Computed values

rev-vdW-DF2 run on MoOCl4 adsorbed on Mo(110) (remark: some starts fell apart, so it may be short-lived) finished: zero-point energy change on adsorption = -0.01 eV, net Bader charge on the adsorbate = -2.28 e, work function change on adsorption (one adsorbate per 1.12 nm²) = 0.58 eV, highest harmonic wavenumber of the adsorbate = 443 cm-1
a collision-limit estimate on ωB97M-V//PBE0-D3(BJ) run on gas-phase reaction [GaMeCl2]2 → 2 GaMeCl2 (remark: not checked against measurements) finished: log10 of an upper bound on the high-pressure rate constant in s⁻¹ (200 °C) = 8.0, log10 of an upper bound on the high-pressure rate constant in s⁻¹ (300 °C) = 10.0, log10 of an upper bound on the high-pressure rate constant in s⁻¹ (400 °C) = 11.3
r2SCAN+rVV10 run on clean (0001) facet of Co, reaction H2 → H* + H*, cell footprint 0.84 nm² (remark: this method missed its lab check on barriers) finished: activation barrier (from the adsorbed state) = 0.06 eV, transition-state energy (relative to the separated reactants) = -0.27 eV
LAK on r2SCAN geometries run on amorphous In-Zn-O with In:Zn = 1:1, O atom (bonded to 3 In and 1 Zn; 2.08 Å from the defect) at interstitial H (charge -1; as a hydroxyl; nearest metals Zn at 2.7 Å, In at 2.7 Å, In at 2.8 Å, Zn at 2.8 Å and In at 3.0 Å) (remark: such values missed their lab check; a learned potential made the glass; it may ionize in a larger cell; metals trap two of the electrons, and in HSE06 such forms are almost never as stable as charge +1; includes a lasting rearrangement of the glass) finished: quadrupole coupling C_Q of ¹⁷O = 1.72 MHz
one-shot HSE06 on r2SCAN+rVV10 orbitals and geometries run on substrate-free HfO2 film 6 cation layers thick, cut parallel to the (-111) plane of the monoclinic P21/c crystal, bare, doped with 1 Al for Hf and 1 interstitial H per 44 Å² cell, dopants in the middle layers (remark: not checked against measurements) finished: solution energy (taking up corundum and H2O and giving off monoclinic HfO2) = 1.227 eV per Al
PBEsol ΔSCF on r2SCAN+rVV10 geometries run on uncovered (0001) face of ruthenium, surface Ru atom (bonded to 9 Ru, and to C of the adsorbate; level with the adsorbate-free surface's top heavy atom; one of 3 alike) beside reacted tricarbonyl(1,3-cyclohexadiene)ruthenium (split into C8H8O2Ru (on Ru) and CO (on Ru)), surface coverage 0.99 nm⁻² (remark: its lab check passed, but had no case like this; other products may be lower) finished: core-level Ru 3d5/2 binding energy (from the Fermi level, calibrated to one measured line) = 279.63 eV, core-level Ru 3d5/2 binding-energy shift (relative to the substrate's own line) = -0.36 eV
r2SCAN on r2SCAN+rVV10 geometries run on amorphous HfO2 with 6.7 OH per nm², N atom (bonded to H, N and C; donating an H bond to O) of intact adsorbed benzotriazole, coverage 0.84 per nm² (remark: one small patch, and a learned potential made the glass) finished: Bader charge of N (ground state) = -0.86 e, Bader charge of N (with the core hole, counting its charge) = -0.95 e, adsorbate's gain of Bader electrons with the core hole (which overstates the charge transfer) = 0.17
DFT (r2SCAN) run on amorphous InGaZnO4 quenched at 3 K/ps, H atom (neighbours Ga at 1.63 Å (which has 3 O), In at 2.13 Å (5 O); nearest O at 2.55 and 2.68 Å) at interstitial H (charge -1; as H on metal; nearest metals Ga at 1.6 Å, In at 2.1 Å, Zn at 2.6 Å, Zn at 3.2 Å and Zn at 3.3 Å) (remark: such values missed their lab check, which had only other elements; a learned potential made the glass; usually not the lowest form at this charge; includes a lasting rearrangement of the glass) finished: quadrupole coupling C_Q of ²H = 0.055 MHz, field-gradient asymmetry η = 0.43
rev-vdW-DF2 run on the reaction Al(CH3)* + H* → Al* + CH4* on Al-terminated γ-TiAl(110) (remark: this method missed its lab check) finished: activation barrier from the separately adsorbed reactants = 2.26 eV
r2SCAN+rVV10 run on silicon (100) surface, initially bare with p(2×2) buckled dimers, after adsorption of 3.4 × 10¹⁴ HF molecules/cm², removal of one surface atom as SiF2(g), simulation cell with a 1.18 nm² cross-section parallel to the surface (remark: not checked against measurements; an upper bound) finished: removal energy (at the easiest site found, with any ligands taken from the surface) = 5.36 eV
r2SCAN+rVV10 run on bare α-Al2O3(0001), band of the symmetric C-H stretch of CH3 bonded to Si (3 modes per cell) at the reacting site after the step SiMe3(NMe2) → SiMe3* + NMe2*, 1.4 nm² cell (remark: such values missed their lab check in r2SCAN+rVV10; the product may have lower forms) finished: harmonic wavenumber (intensity-weighted mean) = 3007 cm-1, anharmonic wavenumber (Morse estimate) = 2881 cm-1, harmonic wavenumber with D in place of H = 2162 cm-1
ωB97M-V//ωB97X-D3(BJ) run on gas-phase dissociative electron attachment e⁻ + VO(OMe) → V(OMe) + O⁻ (remark: not checked against measurements; unsure, as CCSD(T) disagrees) finished: thermochemical threshold energy at 0 K = 4.89 eV
hybrid DFT (HSE06) run on monoclinic zirconium oxide, Te substitutional on O, on O bonded to 3 Zr at 2.09 Å on average, magnetization 0 μB per cell at charge 0 and 1 μB per cell at charge -1 (remark: the host also self-traps holes; such values missed their lab check) finished: emission width at 0 K (hole capture at charge -1) = 0.51 eV
rev-vdW-DF2//r2SCAN+rVV10 run on HCHO adsorbed on clean Ge(100)-(2×2), primitive cell, buckled dimers, undissociated, 0.78 molecules/nm² (remark: the same calculation in r2SCAN+rVV10 missed its lab check) finished: adsorption energy (negative if bound) = -1.04 eV
optB88-vdW//rev-vdW-DF2 run on cobalt disilicide (Fm-3m, no. 225), (1 1 1) surface plane, outer planes as cut: Si/Si/Co/Si at depths of 0.0/1.5/2.3/3.1 Å (remark: not checked against measurements) finished: surface energy (at mid-range chemical potentials) = 1.9 J/m2
CCSD(T)//ωB97X-D3(BJ) run on gas-phase dissociative electron attachment e⁻ + AlMe(Me-amd) → Al(Me-amd) + CH3⁻, Me-amd: N,N'-dimethylacetamidinato (remark: not checked against measurements) finished: thermochemical threshold energy at 0 K = 1.95 eV
ωB97M-V/SMD//B3LYP-D4 run on OH⁻-induced Ge–F cleavage of the [GeF4-F]⁻ anion in water, 3 additional explicit water molecules, 1 M etchant, associative mechanism (remark: this method missed its lab check; the change with temperature is unreliable; continuum solvation is poor at so high a charge) finished: Gibbs energy barrier at 80 °C (largest rise from the reactants or any minimum reached first) = 61.6 kJ/mol, log10 of the Eyring rate per bond in s⁻¹ (80 °C, 1 mol/L of etchant) = 3.8
B2GP-PLYP-D3(BJ)//ωB97X-D3(BJ) run on electron-impact cracking of TaCl4Br gas to TaCl4⁺ + Br + 2e⁻ (remark: not checked against measurements) finished: thermochemical threshold energy at 0 K = 10.13 eV
LC-ωPBE-D3(BJ)/SMD//B3LYP-D4 run on the aqueous cleavage of the Si-O bond of Si(OH)2-O in the ring Si(OH)2O(Si(OH)2O)2 (a cluster model of strained SiO2) by OH⁻, 3 further explicit waters, etchant at 1 mol/L, associative path (remark: this method missed its lab check) finished: Gibbs energy of the reactant complex relative to the separated reactants (25 °C) = -31.5 kJ/mol, Gibbs energy of the first transition state relative to the separated reactants (Si-O forms and 2 H transfers, 25 °C) = 22.3 kJ/mol, Gibbs energy of the intermediate relative to the separated reactants (adduct, 25 °C) = -9.9 kJ/mol, Gibbs energy of the second transition state relative to the separated reactants (Si-O breaks, 25 °C) = 19.4 kJ/mol, Gibbs energy of the product complex relative to the separated reactants (25 °C) = -20.6 kJ/mol
DFT (PBEsol) run on GaN(0001), with three Cl for every four top Ga atoms, band of the Ga-Cl stretch of Cl bonded to Ga (mixed with the motion of the slab's own bonds; 3 modes per cell), cell covering 1.0 square nanometres (remark: not checked against measurements; the slab has an unscreened polarization field; less sure, as it couples to atoms that were held) finished: infrared intensity (per cell, field normal to the surface) = 37 km/mol
HSE06 on r2SCAN geometries run on amorphous In-Ga-Zn oxide (In:Ga:Zn = 1:1:4), Zn atom (bonded to 4 O; 3.51 Å from the defect) at an O vacancy holding two H (charge +2; as one H on metal and a hydroxyl; the missing O was bonded to 1 In and 3 Zn; nearest metals Zn at 1.9 Å, Zn at 2.0 Å, Zn at 2.4 Å, In at 2.6 Å and Ga at 3.1 Å) (remark: such values missed their lab check; a learned potential made the glass) finished: quadrupole coupling C_Q of ⁶⁷Zn = -41.2 MHz
DFT (PBEsol) run on CoAl (Pm-3m), free-standing 0.84 nm diameter [111] nanowire, 24 atoms per repeat, as Al12Co12, 300 K, current along the wire (remark: not checked against measurements) finished: ballistic conductance = 7.08 G₀, ballistic conductance per cross-sectional area = 0.993 ×10¹⁵ S/m², ratio to the bulk's ballistic conductance per area = 2.26, ratio to the bulk's conductivity (at the same constant relaxation time) = 1.36, share of the ballistic conductance in the majority spin channel = 51 %
DD-RSH-CAM run on dysprosium(III) oxide (Ia-3, no. 206), Mg substitutional on Dy, substitutional site 8a, coordination number 6 with O ligands, mean bond length at the site 2.28 Å finished: distance from the Mg atom to its nearest neighbour, O (charge -1) = 2.20 Å, displacement of the Mg atom from the lattice site (charge -1) = 0.02 Å
hybrid DFT (HSE06) run on SiO2 film on Ge(001), at interface 2 (remark: one small model of the interface; this method missed its lab check) finished: valence band offset (VBM of Ge less that of amorphous SiO2) = 3.76 eV, conduction band offset (CBM of amorphous SiO2 less that of Ge) = 3.04 eV